DFT results

At the B3LYP-D4/C-PCM with no outer waters level, the neutral complex [Ru(HO2)2(OH)2(H2O)2] in water (octahedral, triplet, ligand bound by 2 O, protonated at O ×2; ligand, in any protonation state: peroxide) shows a bond length from Ru to the ligand's O of 1.929 Å, a bond length from Ru to hydroxide of 1.947 Å, a shortest bond length from Ru to water of 2.161 Å and a longest bond length from Ru to water of 2.166 Å. At the LC-ωPBE-D3(BJ)/SMD//B3LYP-D4 with no outer waters level, the displacement of 2 H2O from [Cu(C2H7NO)(H2O)4]²⁺(aq) by C2H7NO(aq) to form [Cu(C2H7NO)2(H2O)2]²⁺(aq) (ligand, in any protonation state: ethanolamine) (remark: the same calculation in ωB97M-V/SMD missed its lab check; the method's mean absolute error on like measurements is 8.8 log units) shows a log10 of the binding constant at 25 °C of 10.0. According to r2SCAN ΔSCF on r2SCAN+rVV10 geometries, a surface O atom (bonded to 2 Hf, and to Si of the adsorbate; level with the adsorbate-free surface's top heavy atom) beside intact adsorbed SiCl4 on bare m-HfO2(-111) surface (surface concentration Γ = 0.76 nm⁻²) (remark: its lab check passed, but had no case like this; at best metastable, as a reacted form is lower) has a core-level O 1s binding energy (from the vacuum level of the adsorbate-free surface, calibrated to one measured line) of 535.88 eV, a core-level O 1s binding-energy shift (relative to the substrate's own line) of 0.39 eV, an initial-state part of the O 1s shift (relative to the substrate's own line) of -0.16 eV and a final-state (screening) part of the O 1s shift (relative to the substrate's own line) of 0.55 eV. According to PBEsol, polar orthorhombic HfO2 (space group 29) with cation-site Mg at 6.25% and compensating O vacancies on 3.12% of the O sublattice ((001) film, 0% epitaxial strain, one Hf30Mg2O62 SQS supercell) (remark: not checked against measurements) has a mean static permittivity (at fixed strain) of 22.0, a static permittivity normal to the film (at fixed strain) of 23.3, a mean optical permittivity of 4.98, a static permittivity along the long axis a (at fixed strain) of 19.4, a static permittivity along b (at fixed strain) of 23.2 and a static permittivity along the polar axis c (at fixed strain) of 23.3. At the ωB97M-V//ωB97X-D3(BJ) level, the reaction BH(OH)2(g) + e⁻ → BH(OH)⁻(g) + OH(g) (remark: not checked against measurements) shows a thermochemical threshold energy at 0 K of 6.27 eV. According to HSE06 on r2SCAN+rVV10 geometries, 2H-WS2:Nb (P63/mmc, [Nb] = 5.7×10²⁰ cm⁻³, 3.12% of W sites) (ordered uncharged dopants in a bulk layered crystal, r2SCAN+rVV10-optimized lattice of the undoped material, spin-orbit effects ignored) (remark: this method missed its lab check) has a theoretical change in the band gap on doping (between the host-like band edges) of -0.087 eV. At the harmonic transition-state theory on optB88-vdW//rev-vdW-DF2 level, the loss of one H atom from adsorbed NH3 to the Ru(0001) surface, leaving NH2* and H* (remark: the same calculation in rev-vdW-DF2 missed its lab check on barriers) shows a log10 of the forward rate constant in s⁻¹ (200 °C) of 0.4, a log10 of the forward rate constant in s⁻¹ (300 °C) of 2.5, a log10 of the forward rate constant in s⁻¹ (400 °C) of 3.9, a log10 of the backward rate constant in s⁻¹ (300 °C, per site at unit coverages) of 1.2 and a log10 of the reaction probability per collision from the gas (300 °C) of -3.3. According to LDA, polar orthorhombic (Pca21) Hf0.5Zr0.5O2 with La on 12.5% of the cation sites and compensating vacancies on 3.12% of the O sites ((111) film at 0% biaxial strain, one quasi-random Hf14Zr14La4O62 cell, single domain, axis 1 the long one and 3 along the polarization as counted from fluorite) (remark: not checked against measurements; the polar phase is strongly distorted) has an elastic constant C11 of 323 GPa, an elastic constant C22 of 361 GPa, an elastic constant C33 of 381 GPa, an elastic constant C23 of 139 GPa, an elastic constant C13 of 129 GPa and an elastic constant C12 of 136 GPa. According to ωB97X-D3(BJ), gaseous Cr(OH)⁻ (quintet, anion of: hydroxochromium) has a zero-point energy of 0.310 eV. According to LAK on r2SCAN geometries, an O atom (bonded to 1 Ga and 3 Zn; 3.60 Å from the defect) at interstitial H (charge -1; as a hydroxyl; nearest metals Zn at 2.3 Å, In at 2.6 Å, Ga at 2.7 Å, In at 2.8 Å and Ga at 2.8 Å) in amorphous phase of In-Ga-Zn-O with 1:1:4 cation stoichiometry (remark: such values missed their lab check; a learned potential made the glass; it may ionize in a larger cell; metals trap two of the electrons, and in HSE06 such forms are almost never as stable as charge +1) has a quadrupole coupling C_Q of ¹⁷O of 2.61 MHz. At the HSE06 level, a Fe substitutional on Zr in monoclinic zirconium(IV) oxide [P2_1/c] (charge 0, spin 2, about C1 symmetry, nucleus: O with 1 Fe at 2.00 Å and 3 Zr at 2.20 to 2.36 Å, 2.0 Å from the atom with the most spin) (remark: the ground state is unsure) shows a principal ¹⁷O hyperfine value (smallest in size) of 0.84 MHz, a principal ¹⁷O hyperfine value (middle in size) of -5.06 MHz, a principal ¹⁷O hyperfine value (largest in size) of -6.41 MHz and a core-polarization part of the isotropic ¹⁷O hyperfine coupling of -0.98 MHz. According to optB88-vdW//rev-vdW-DF2, the reaction Rh(acac)3* → Rh(acac)2* + acac* on Rh(111) precovered with 2.5 CH3 per nm² (1.57 nm² cell, acac: acetylacetonate) (remark: the same calculation in rev-vdW-DF2 missed its lab check on clean surfaces' barriers; the layer rearranges into a higher form than its reference, and a lower one may exist; the search may have missed a lower arrangement of the layer; any barrier to entering the layer is left out; DFT didn't follow the whole path; the saddle is mainly another motion than the bond's breaking) has an energy of the transition state relative to the gas-phase reactant of -1.65 eV. At the rev-vdW-DF2 level, a pseudomorphic Ag film on Nb(110) (remark: the same calculation in r2SCAN+rVV10 missed its lab check on wetting) shows an energy per atom to add monolayer 1 from the unstrained bulk metal (negative if it wets) of -0.39 eV, an energy per atom to add monolayer 2 from the unstrained bulk metal of -0.07 eV, an energy per atom to add monolayer 3 from the unstrained bulk metal of 0.05 eV, a change in surface energy from the first monolayer, against the bulk metal of -0.82 J/m², a binding energy per atom of the first monolayer against free atoms (positive if bound) of 3.16 eV and an energy per atom to bury the first monolayer under the substrate's top layer of 1.14 eV. According to optB88-vdW//rev-vdW-DF2, HCl adsorbed on the Mo(321) surface precovered with 9.0 × 10^14 Cl atoms/cm² (slab cell with a surface area of 1.11 nm²) (remark: the same calculation in rev-vdW-DF2 missed its lab check on clean surfaces) has an adsorption energy (negative if bound) of -0.26 eV. According to HSE06-D3(BJ)//r2SCAN+rVV10, the reaction O-H* + hexyne → O-(hexyne·H)* (hexyne = 3-hexyne) on a-SiO2 (4.1 OH/nm²) (in-plane cell area 1.45 nm²) (remark: not checked against measurements; one patch of a glass that a learned potential made; the slab has a lower form) has a reaction energy (from the separated reactants to the adsorbed products, with the surface annealed) of -1.60 eV. At the PBEsol on r2SCAN+rVV10 geometries level, rutile TiO2 with 1 Hf for Ti in 8 formula units ((001) film at +2% biaxial strain, space group C2, the ideal rutile cell's axes a ≤ b) (remark: not checked against measurements) shows a mean Born effective charge of O along a of -2.82 e, a mean Born effective charge of O along b of -2.82 e and a mean Born effective charge of O along c of -3.65 e. According to transition-state theory on r2SCAN+rVV10, the reaction N-H* + MoCl5 → N-MoCl4* + HCl at a full inhibitor layer of octylphosphonic acid (bound by OctPO3H2 + NH2* → PC8H18O3* + NH3; 4.3 per nm²), less one molecule per cell, on amorphous Si3N4 film surface with NH2 and NH site densities of 4.3 and 4.3 nm⁻², respectively (at a gas pressure of 10 Pa, in a 1.16 nm² simulation cell) (remark: not checked against measurements; a higher saddle may lie on the way; from a constrained structure, not a true saddle; its edge-sharing tetrahedra may be unusually reactive; one patch of a glass that a learned potential made; the reference layer relaxed to a lower form; the slab has a lower form; with estimated vibrations) has a log10 of the prefactor of the reaction from the adsorbed state in s⁻¹ (400 °C) of 10.7 and a log10 of the rate constant of the reaction from the adsorbed state in s⁻¹ (400 °C) of -14.6. At the harmonic transition-state theory on optB88-vdW//rev-vdW-DF2 level, H2* + F* → HF* + H* on RuAl (100), Al-terminated surface (remark: the same calculation in rev-vdW-DF2 missed its lab check on barriers; a lower minimum than the products' lies just after the saddle) shows a log10 of the backward rate constant in s⁻¹ (300 °C, per site at unit coverages) of 13.1. According to LAK on r2SCAN geometries, ZnO (P63mc) at a doping level of 1.2×10²¹ cm⁻³ (2.78% substitution of Zn by Ca) (periodic dopants in charge state q = 0, undoped lattice parameters from r2SCAN, w/o SOC) (remark: the same calculation in HSE06 missed its lab check) has a theoretical change in the band gap on doping (between the host-like band edges) of 0.085 eV. At the ωB97M-V//ωB97X-D3(BJ) level, the gas-phase dissociation Hdmamp → (CH3)2NCH2C(CH3)2 + OH (parent molecule: 1-dimethylamino-2-methyl-2-propanol) (remark: not checked against measurements) shows a bond dissociation energy at 0 K of 4.03 eV. According to r2SCAN+rVV10, Cd-substituted wurtzite ZnO (25% cation-site substitution) (0 GPa, one Zn36Cd12O48 quasirandom supercell, spatially uniform +P to −P switching through P6_3/mmc) (remark: not checked against measurements) has a switching barrier of 93.7 meV per formula unit, an energy of the reversed state relative to the start, with the dopants left in place of 0.9 meV per formula unit and a spontaneous polarization (half the charge switched along c) of 79.0 μC/cm². According to HISS, interstitial O in amorphous In-Ga-Zn-O with an In:Ga:Zn atomic ratio of 3:1:1 (at a site where it rests at charge 0 as a peroxide ion, with O bonded to In at 2.16 Å, In at 2.26 Å, In at 2.42 Å, and O bonded to In at 2.23 Å, In at 2.30 Å, In at 2.35 Å, Fermi level at the conduction band minimum, against ½O2) (remark: a learned potential made the glass; not checked against measurements, and a related check on crystals missed; one site in one model) has a formation energy (charge 0) of 0.58 eV and a formation energy (charge -2) of -1.09 eV. According to scalar-relativistic r2SCAN, an isolated pair of neutral As and Y atoms (lowest electronic state found, head-on collision, by centre-of-mass energy) (remark: not checked against measurements) has a distance of closest approach (at 1 eV) of 1.902 Å, a distance of closest approach (at 3 eV) of 1.823 Å, a distance of closest approach (at 10 eV) of 1.641 Å, a distance of closest approach (at 30 eV) of 1.403 Å, a distance of closest approach (at 100 eV) of 1.113 Å and a distance of closest approach (at 300 eV) of 0.851 Å. At the DD-PBE0 level, Cl at an interstitial site in amorphous In-Ga oxide (In:Ga = 2:1 at. ratio) (at a site where it rests at charge -1 as a chloride ion, with Cl bonded to In at 2.47 Å, Ga at 2.70 Å, In at 2.83 Å, Fermi level at the conduction band minimum, against ½Cl2) (remark: a learned potential made the glass; not checked against measurements; one site in one model; includes a lasting rearrangement of the glass) shows a formation energy (charge -1) of -0.64 eV.